When cubic Fe1 Sb1 Zr1 in F-43m is calculated with DFT (r2SCAN), the largest atomic moment is 1.66 μB, the magnetisation is 0.20 T, the size of the spin polarisation at Fermi level is 99 % and the lead of parallel spins over the best other order is 12 meV per magnetic atom.